[DFT-r2SCAN] SrSn3Se4 (001) surface (No. 6): γ_surf = 0.33 J/m2
[DFT-r2SCAN] Sm2Mo2C3 (20-1) surface (No. 12): γ_surf = 1.91 J/m2
[r2SCAN+rVV10] NbW3 (331) surface (No. 225): γ_surf = 3.86 J/m2
[r2SCAN+rVV10] La2Y2O (111) surface (No. 123): γ_surf = 1.15 J/m2
[DFT-r2SCAN] Ba4BiInO8 (100) surface (No. 12): γ_surf = 0.60 J/m2
[DFT-r2SCAN] Sc6Co5 (010) surface (No. 71): γ_surf = 1.57 J/m2
[DFT-r2SCAN] LiMg8Au6 (21-31) surface (No. 148): γ_surf = 0.90 J/m2
[r2SCAN+rVV10] Rb2OsO2F4 (100) surface (No. 12): γ_surf = 0.34 J/m2
[r2SCAN+rVV10] RhSbAs (P21/c), (010) surface: γ_surf = 1.38 J/m2
[r2SCAN+D4] Nb2PtTe6 (001) surface (No. 12): γ_surf = 0.22 J/m2
[DFT-r2SCAN] CaNiZn (P-62m), (0001) surface, no spin: γ_surf = 0.79 J/m2
[DFT-r2SCAN] Ho4BS3 (01-12) surface (No. 166): γ_surf = 0.95 J/m2